First-principles data

Crystal & Space group & Functional & Remark & Formation enthalpy [eV/atom] \\
\hline
monoclinic SrSnP$_2$O$_8$ & C2/m, No. 12 & r²SCAN+D3(BJ)-ATM & - & -2.6 \\
orthorhombic LiSc$_2$O$_3$H & Immm, No. 71 & MACE-MPA-0 (machine-learned potential) & - & -2.5 \\
trigonal MgTlBiCl$_6$ & P312, No. 149 & rMS-RPBEl & - & -1.2 \\
K2TeBr4I2 & I4/mmm & r²SCAN & - & -1.2 \\
hexagonal ordered TaAs$_{0.4}$P$_{0.6}$ & P-6m2, No. 187 & LDA & - & -0.9 \\
Cd3HgSTe3 & P3m1 & LDA & - & -0.3 \\
trigonal GeSSe & P3m1, No. 156 & HSE06+D3(BJ) & doubtful: it includes the strain energy of another functional's geometry & -0.3 \\
trigonal Ga$_4$Al$_2$N$_5$Sb & P3m1, No. 156 & HSE & - & -0.5 \\
trigonal Ga$_2$Al$_2$P$_3$As & P3m1, No. 156 & GGA-PBEsol & - & -0.5 \\
cubic MgAgCuIn & F-43m, No. 216 & PET-MAD-S 1.6 (machine-learned potential) & - & -0.1 \\
TaAu & Cmme & MACE-MPA-0 (machine-learned potential) & - & -0.1 \\
cubic ordered Hf$_{0.5}$Ti$_{0.5}$Zn & Fm-3m, No. 225 & LDA & - & -0.2 \\